Simulation summary

At the rev-vdW-DF2 level, Ru(cyclo[CCHCHCHCH])Cp adsorbed on Ru(10-15) shows a net Bader charge on the adsorbate of -0.62 e, a work function change on adsorption (one adsorbate per 1.69 nm²) of -0.62 eV and a highest harmonic wavenumber of the adsorbate of 3120 cm-1.
According to rev-vdW-DF2, Si2H6 adsorbed on Mo(110) already carrying 5.3 Cl adatoms per square nanometre (slab cell with a surface area of 1.12 nm²) (remark: an adsorbate has partly split; it may split as it lands) has a net Bader charge on the adsorbate of -0.69 e, a work function change on adsorption of 0.10 eV and a highest harmonic wavenumber of the adsorbate of 2124 cm-1.